PBE+D3(BJ) predicts that a 2D sheet of GaInSTe (double layer, interlayer rotation 180°, S at the Ga top site) (remark: doubtful) has an ionization energy of 4.72 eV.